First-principles data

trigonal diindium trioxide(0001) surface (space group P3121, No. 152) (4.9 Å thin film) was studied in AM05, where its E_surf equals 1.28 J/m².

Within r2SCAN meta-GGA, orthorhombic CN3Ta2V2 (space group Fmm2, No. 42) is found to have a ΔH_mix relative to TaVN2 (Pmm2) and TaVC2 (Pmm2) of 0.853 meV/atom.